Simulation summary

* Cr2SiO4 (Fddd, No. 70), temperature: 600: Boltzmann equation in PET-OMat, on a structure that the potential relaxed and DFT didn't (remark: without scattering by spins) lattice thermal conductivity along the b axis at 600 K from the Boltzmann transport equation with a machine-learning potential 1.43 W m-1 K-1, c-axis lattice thermal conductivity at 600 K from the Boltzmann transport equation with a machine-learned potential 4.17 W m-1 K-1